ωB97M-V//ωB97X-D3(BJ) gives the gas-phase dissociation PH⁻ → P⁻ + H (remark: not checked against measurements) a dissociation energy at 0 K of 3.34 eV.